Computed values

Compound; Theory; Remark; Result
Pmc21 AlGaN2(100) on Fm-3m Cu(110); r2SCAN+rVV10; this method missed its lab check; film's out-of-plane static permittivity 8.77
Ti2Ga3 on c-BN(110); r2SCAN with HSE06 band edges; this method failed its lab check; "electron injection barrier 2.65 eV; hole injection barrier 3.13 eV"
amorphous Ga₀.₇Nb₀.₃O₁.₈/Si; r²SCAN; "a learned potential made the glass; this method failed its lab check"; "density ρ of the insulating film 4.280 g/cc; insulator ε_∞ 3.360"
HfGe₂/ZnSe(110) metal-semiconductor junction; r2SCAN with HSE06 band edges; "this method failed a lab check: a barrier's change between two contacts on one III–V crystal; this method failed a lab check: a barrier's change between two nitrides or other such compounds on Si or Ge"; "electron injection barrier 0.87 eV; hole injection barrier 1.43 eV"